Calculated properties

DFT-r2SCAN predicts that decohesion at a (111) layer of vanadium atoms substituting for rhodium in Rh (rhodium) in Fm-3m, cubic (Γ_V = 4.0 nm⁻² (1 per 4 primitive 2D cells), cell charge q = 0, cleaved between atomic planes spaced by 2.19 Å) (remark: not checked against measurements; r2SCAN probably overstates the clean faces' magnetism) has a change in rigid work of separation per V atom relative to the pure crystal of 0.51 eV, a maximum traction under rigid separation of 35.7 GPa and a relative change in peak traction with respect to the pure crystal of 3.4 %.